- amorphous InGaZnO4 cooled from the melt at 270 K/ps, Ga atom (neighbours O at 1.85, 1.86 and 1.87 Å; H at 1.57 Å; nearest metal Zn at 2.63 Å; 1.57 Å from the defect) at interstitial H (charge -1; as H on metal; nearest metals Ga at 1.6 Å, Ga at 2.0 Å, In at 2.6 Å, Zn at 3.5 Å and Zn at 3.5 Å): r2SCAN meta-GGA (remark: such values missed their lab check; a learned potential made the glass; usually not the lowest form at this charge) quadrupole coupling C_Q of ⁷¹Ga -15.5 MHz, field-gradient asymmetry η 0.19